Compound; Space group; System; Method; Remark; Result
Ru (ruthenium metal); P6_3/mmc; 2D triangular Ru_15 cluster adsorbed on the (0001) facet, no reconstruction, monatomic height, on regular lattice sites, (6×6) surface cell, bounded by A-type steps with square microfacets; DFT-PBEsol; -; work function φ 4.6 eV
amorphous SiO2 with 4.1 OH per nm²; -; "reaction [CH3O3S]* + MoCl5 → Cl* + [CH3O3S]MoCl4 at a full inhibitor layer of methanesulfonic acid (bound by MeSO3H + OH* → CH3SO3* + H2O; 3.4 per nm²), 1.45 nm² cell, gas at 10 Pa"; transition-state theory on HSE06-D3(BJ)//r²SCAN+rVV10; "not checked against measurements; a structure isn't fully relaxed; from a constrained structure, not a true saddle; one patch of a glass that a learned potential made; the slab has a lower form; with estimated vibrations"; "Arrhenius activation energy for reaction from the adsorbed state (400 °C) 1.28 eV; log k (base 10, k in s⁻¹) for the surface reaction from the adsorbed state at 400 °C 3.6; log10 of the rate constant of the reverse reaction in s⁻¹ at 400 °C 6.0; log10 of the probability of reaction per gas-surface collision at 400 °C -8.3"